We ran vdW-DF2 on bis(N,N'-diisopropylacetamidinato)nickel adsorbed on bare Cu(111) (molecular adsorbate, areal density 0.67 nm⁻²) and found that its shortest Ni_ads–Cu_surf bond distance is 2.56 Å.